WZrHfC3 (P3m1) was studied in GGA-PBEsol, where its crystal density equals 11.70 g/cm3 and its density of states at the Fermi level equals 0.26 per eV per atom.

CoBe2CuO4 (R3m) was studied in r2SCAN+U, where its crystal density equals 5.11 g/cm3 and its energy above the convex hull of competing phases equals 17 meV per atom.

Within r²SCAN, ZnZr2WO8 (P-1) is found to have a crystal density of 6.77 g/cm3, an energy above the convex hull of competing phases of 98 meV per atom and an E_coh of 6.47 eV per atom.

Within r²SCAN, Co12SrB6 (R-3m) is found to have a crystal density of 7.50 g/cm3, an energy above the convex hull of competing phases of 22 meV per atom, an E_coh of 5.21 eV per atom and a density of states at the Fermi level of 0.47 per eV per atom.

Within r2SCAN+D4, Ta4C3S2 (P-3m1) is found to have a crystal density of 11.10 g/cm3, an energy above the convex hull of competing phases of 22 meV per atom and a density of states at the Fermi level of 0.15 per eV per atom.

Within r²SCAN, Mn3CrDy3CaB16 (Pm) is found to have a crystal density of 6.53 g/cm3, an energy above the convex hull of competing phases of 7 meV per atom and a density of states at the Fermi level of 0.25 per eV per atom.

V2TiC3 (P-3m1) was studied in r²SCAN, where its crystal density equals 5.54 g/cm3, its energy above the convex hull of competing phases equals 42 meV per atom, its E_coh equals 6.83 eV per atom and its density of states at the Fermi level equals 0.42 per eV per atom.

Within r²SCAN, GaFe2 (I4/mmm) is found to have a crystal density of 8.09 g/cm3, an energy above the convex hull of competing phases of 21 meV per atom, an E_coh of 4.16 eV per atom and a density of states at the Fermi level of 0.30 per eV per atom.

Within r2SCAN+rVV10, Sn2GaTa5 (I4/mcm) is found to have a crystal density of 14.02 g/cm3, an energy above the convex hull of competing phases of 14 meV per atom, an E_coh of 6.56 eV per atom and a density of states at the Fermi level of 0.56 per eV per atom.

Within r2SCAN+rVV10, Tl4Ge7S3 (P-3m1) is found to have a crystal density of 6.46 g/cm3, an energy above the convex hull of competing phases of 41 meV per atom and an E_coh of 3.57 eV per atom.

Within r2SCAN+rVV10, SiTeS (I212121) is found to have a crystal density of 3.74 g/cm3, an energy above the convex hull of competing phases of 46 meV per atom and an E_coh of 3.84 eV per atom.

BeB2O4 (P2_1/c) was studied in r²SCAN, where its crystal density equals 3.19 g/cm3, its energy above the convex hull of competing phases equals 36 meV per atom and its E_coh equals 6.60 eV per atom.

AlGaNiLi (F-43m) was studied in r²SCAN, where its crystal density equals 5.45 g/cm3, its energy above the convex hull of competing phases equals 91 meV per atom, its E_coh equals 3.60 eV per atom and its density of states at the Fermi level equals 0.24 per eV per atom.

Within r²SCAN, Hg3Er (P6_3/mmc) is found to have a crystal density of 14.00 g/cm3, an energy above the convex hull of competing phases of -41 meV per atom and a density of states at the Fermi level of 0.44 per eV per atom.

Within r²SCAN, Al2NiDy2Sr4O11 (Immm) is found to have a crystal density of 6.41 g/cm3 and an energy above the convex hull of competing phases of 21 meV per atom.

Within r2SCAN+rVV10, Ba4P6N12S (I-43m) is found to have a crystal density of 4.27 g/cm3, an energy above the convex hull of competing phases of 124 meV per atom and an E_coh of 5.06 eV per atom.